Calculated properties

HSE06@PBE run on Si2CO6 (space group C2), at 10 GPa finished: calculated direct gap Eg,dir = 9.009 eV
SevenNet-l3i5 (machine-learned potential) run on Hf2GeSiO8 (space group I-4), -0.8% biaxial strain in the (001) plane finished: cell volume per atom = 10.1 Å^3/atom
BLYP run on lanthanum aluminum oxide (LaAlO3) (space group I4/mcm) finished: calculated direct gap Eg,dir = 3.886 eV [measured: LaAlO3 (perovskite, R-3c): band gap = 5.6 eV]
HSE run on GaSb3SeTe5 (space group Pm), on the lattice of InSb3SeTe5 (remark: doubtful: so small a gap may close between the k-points) finished: calculated E_gap = 0.04 eV
DFT-LDA run on Pb3CdSn2Se6 (space group Cmmm) (remark: doubtful: it includes the strain energy of another functional's geometry) finished: ΔHf = -0.45 eV/atom
PET-MAD-S 1.6+D3(BJ) (machine-learned potential) run on Hf5S2Se8 (space group P-3m1), P-3m1 order with 10% unlike pairs finished: ΔE relative to the P3m1 configuration = -0.176 meV per atom
GGA-PBEsol run on Sc5In2N7 (space group Immm), -2.4% uniaxial strain along [100], other dimensions held finished: calculated direct gap Eg,dir = 0.692 eV
GGA-PBEsol run on WSTe (space group R3m) finished: calculated E_gap = 0.49 eV
GGA-PBEsol run on CoNiGe2 (space group Pmn21) finished: density = 8.466 g cm⁻³, nearest-neighbor distance averaged over all atoms = 2.312 Å, a-axis lattice constant = 3.336 Å, lattice parameter b = 5.275 Å, lattice parameter c = 5.861 Å, ⟨d⟩ from the Ge site to its 8 NNs = 2.487 Å
r²SCAN run on hcp metallic lead (remark: without LO-TO splitting) finished: highest-frequency Γ mode without LO–TO splitting = 56 cm^-1
DFT-LDA run on Ni3Au (space group Pm-3m) finished: electronic DOS in a window of about ±0.2 eV centered on the Fermi energy = 1.704 states/eV per atom, ⟨vF⟩ = 2.170 10⁵ m/s, spin polarization around the Fermi energy = -73.81 %, max. atomic spin moment ms = 0.496 Bohr magnetons
GGA-PBE run on Ta2Se8I (space group I422), +0.8% biaxial strain in the (001) plane finished: εzz (z normal to the (001) plane) = -0.103 %